Task: estimate the r²SCAN result for Mn_Ni (site 5 of 5) in Pt₃Ni₅Si₈ (Pm, #6) (1 of 10 replaced).
Answer: density of states within about 0.4 eV of the Fermi level 0.285 states/eV per atom

Q: What does LDA give for Hf₃TaNb₂N₆ (P3m1, #156)?
A: The density of states within about 0.4 eV of the Fermi level is 0.301 states/eV per atom.

Task: estimate the PBEsol result for TiWO₄ (Pc, #7).
Answer: density of states within about 0.4 eV of the Fermi level 0.468 states/eV per atom

Task: estimate the LDA result for Ag_Au in CaAu₂Cd (Fm3̄m, #225) (1 of 16 replaced).
Answer: density of states within about 0.4 eV of the Fermi level 0.369 states/eV per atom

Task: estimate the PBEsol result for the (101̄0) facet of alpha-zirconium (P6₃/mmc, #194) (slab thickness = 5.5 Å).
Answer: density of states within about 0.4 eV of the Fermi level 1.780 states/eV per atom

Task: estimate the PBE result for P_Si (site 6 of 8) in SnSi₂ (Cm, #8) (P doping level: 6.25%).
Answer: density of states within about 0.4 eV of the Fermi level 0.167 states/eV per atom

Task: estimate the PBE result for W_Hf in HfZr₂CN₂ (I4mm, #107) (1 of 5 replaced).
Answer: density of states within about 0.4 eV of the Fermi level 0.253 states/eV per atom

Task: estimate the MS2 result for ordered Ta₀.₇₅Nb₀.₂₅C (P6̄m2, #187).
Answer: density of states within about 0.4 eV of the Fermi level 0.387 states/eV per atom

Q: What does r²SCAN give for EuAg3Au2 (Cmmm) (remark: doubtful)?
A: The density of states within about 0.4 eV of the Fermi level is 0.877 states/eV per atom and the spin polarisation near the Fermi level is 57.10 %.

Q: What does PBE give for Sr₂Pd₂In (P1̄, #2)?
A: The density of states within about 0.4 eV of the Fermi level is 0.469 states/eV per atom.

Q: What does PBEsol give for Zr₂CO (P4/mmm, #123)?
A: The density of states within about 0.4 eV of the Fermi level is 0.360 states/eV per atom.

Task: estimate the PBE result for ScRuFe₂O₆ (R3, #146) (remark: doubtful: the average over energy may be far from the value at the Fermi level itself, and can even change the other way).
Answer: density of states within about 0.4 eV of the Fermi level 0.538 states/eV per atom and spin polarisation near the Fermi level -38.26 %